DFT results

With HISS, we obtain for a slab cut parallel to the (101) plane of NbIr (about 9 Å thick, with tantalum in place of the outermost niobium) a work function of 4.86 eV.

With DFT-PBEsol, we obtain for barium incorporated on the strontium sublattice (BaSr) in β-SrSi₂ (on 1 of 10 sublattice sites) a density of states within about 0.4 eV of the Fermi level of 0.295 states/eV per atom.